First-principles data

Crystal	Space group	Functional	Result
SrAg2HgBr6	R3	r²SCAN+SOC	spin splitting ΔEVB 0.00 meV; spin-splitting coefficient αVB 0.10 eV Å; conduction-band spin splitting Δc 0.00 meV
FeCo2Al8	Immm	r2SCAN	volume dependence of the magnetic moment, ∂ln m/∂ln V 2.27; bulk modulus of elasticity 128 GPa
Zr2SbSe2	R-3m	r²SCAN+rVV10	4d-projected local density of states at the Fermi level per eV per zirconium atom 1.04; 5s-projected local density of states at the Fermi level per eV per antimony atom 0.016; 5p-projected local density of states at the Fermi level per eV per antimony atom 0.12; 4p-projected local density of states at the Fermi level per eV per selenium atom 0.19
Sc4PtZn3	Pmmm	r2SCAN	resistivity × MFP, worst axis 24.1 ×10⁻¹⁶ Ω m²
ZrW6Mo	P4/mmm	r2SCAN	mean Zr Bader volume 12.4 Å³; mean W Bader volume 17.3 Å³; mean Mo Bader volume 15.0 Å³
ScPtAu2	I-4m2	r2SCAN	plasma energy ħω_p 4.73 eV; √⟨v_F²⟩ 7.16 ×10⁵ m/s; ρλ 16.4 ×10⁻¹⁶ Ω m²; smallest principal plasma frequency 4.37 eV; largest principal plasma frequency 5.38 eV; ρλ product along the best axis 12.4 ×10⁻¹⁶ Ω m²
Sr12Ag5In	Immm	r2SCAN	plasma energy ħω_p 1.63 eV; √⟨v_F²⟩ 2.55 ×10⁵ m/s; ρλ 51.1 ×10⁻¹⁶ Ω m²; smallest principal plasma frequency 1.48 eV; largest principal plasma frequency 1.74 eV; ρλ product along the best axis 46.8 ×10⁻¹⁶ Ω m²
Sc4CoBi	C2/c	r2SCAN	mean Bader charge on scandium atoms 1.22 e; mean Bader charge on cobalt atoms -2.80 e; mean Bader charge on bismuth atoms -2.07 e
AgAl5Po8	C2	r²SCAN+rVV10	nearest-neighbour Al–Po distance 2.67 Å; nearest-neighbour Ag–Po distance 2.83 Å
CsGdSe4	P4/nbm	r²SCAN+rVV10 shifted to the HSE06 gap	ordinary refractive index at 589 nm 3.11; refractive index n in the crystallographic c direction at λ = 589 nm 2.39
FeGeP6	C2/m	r2SCAN	solar absorptance αs (opaque) 55 %; visible transmittance T_vis at a film thickness of 10 nm 25 %; bandwidth of hyperbolic dispersion 0.00 eV; average interband ε₂ between 800 and 2500 nm 6.8
Zr3NiPdAuAl3	P-6	r2SCAN	ε″ (interband, 0.5 eV) 58; ε″ (interband, 0.75 eV) 49; ε″ (interband, 1 eV) 45; ε″ (interband, 1.25 eV) 40; ε″ (interband, 1.5 eV) 25; ε″ (interband, 2 eV) 21
CsCaBi	P4/nmm	r²SCAN+rVV10 shifted to the HSE06 gap	calculated optical absorption onset relative to Eg 0.20 eV; direct absorption onset at α = 10 μm⁻¹ 2.30 eV; direct-transition absorption coefficient α(589 nm) 3.5 per μm; ideal solar cell efficiency for a 0.5 μm thick absorber with direct absorption only 22.2 %
Li2ZnSiO4	P2_1/c	r2SCAN	energy separation between the two highest valence bands 0.00 eV
CrVS3	R-3	r2SCAN	largest local spin moment inside an integration sphere 2.67 Bohr magnetons
Fe6GaAl	P4/mmm	r2SCAN	shear modulus μ 52.5 GPa; Young's modulus E 143 GPa; Poisson ratio (ν) 0.36; theoretical density 7.42 g/cc; bulk modulus of elasticity 173 GPa; universal anisotropy index A^U 16
MnTaMoO6	P4_2nm	r²SCAN+U	absolute value of eQV_zz/h at the tantalum nucleus 1830 MHz; highest Ta NQR frequency 357 MHz; principal EFG component Vzz at the Mo site -3.34 ×10²¹ V/m²; asymmetry parameter of the electric field gradient at Mo 0.71; absolute value of eQV_zz/h at the molybdenum nucleus 1.78 MHz; highest Mo NQR frequency 0.493 MHz
CsSrScF6	Imma	r²SCAN shifted to the HSE06 gap	direct absorption onset at α = 1 μm⁻¹ 8.61 eV; calculated optical absorption onset relative to Eg 0.16 eV; direct absorption onset at α = 10 μm⁻¹ 9.24 eV; direct-transition absorption coefficient α(589 nm) 0.00 per μm; ideal solar cell efficiency for a 0.5 μm thick absorber with direct absorption only 0.0 %
AgGaAl2	P4/mmm	r2SCAN	principal EFG component Vzz at the Al site 0.30 ×10²¹ V/m²; asymmetry parameter of the electric field gradient at Al 0.00; absolute value of eQV_zz/h at the aluminum nucleus 1.08 MHz; highest Al NQR frequency 0.323 MHz
Li2NiCr(PO4)2	P2_1/m	r²SCAN+U	volume per atom 10 Å^3/atom
calcite-type GaBO3	R-3c	r2SCAN	absolute value of eQV_zz/h at the boron nucleus 2.80 MHz; highest B NQR frequency 1.40 MHz; principal EFG component Vzz at the O site -9.38 ×10²¹ V/m²; asymmetry parameter of the electric field gradient at O 0.15; absolute value of eQV_zz/h at the oxygen nucleus 5.81 MHz; highest O NQR frequency 1.73 MHz
Ca3Y3AgS8	R-3m	r2SCAN	principal EFG component Vzz at the Y site 5.37 ×10²¹ V/m²; asymmetry parameter of the electric field gradient at Y 0.16
SrCaZnSi3	Fmmm	r2SCAN	bulk modulus B 65 GPa
Y3Al3Si	Imm2	r2SCAN	stiffness matrix element C44 45.2 GPa; stiffness matrix element C55 50.9 GPa; stiffness matrix element C66 71.8 GPa